Compound, Case, Functional, Remark, Stable charge state at the VBM of ZnO [e], Most stable defect charge when the Fermi energy is at the bottom of the ZnO conduction band [e]
an O vacancy near the interface of amorphous Al2O3 on ZnO(11-20), "2.4 Å into the ZnO from interface 2, at a site bonded to 4 Zn", HSE06, one site in one model; shallow levels aren't counted, 2, 0.00